First-principles data

Compound	Space group	System	Theory	Result
CsRb4I5	Immm	-	optB88-vdW	hole mass (harmonic mean over directions) 1.196 m_e
GaAl3P2As2	P3m1	(11-20) surface, 9.8 Å film	hybrid DFT (HSE06)	theoretical band gap 2.2 eV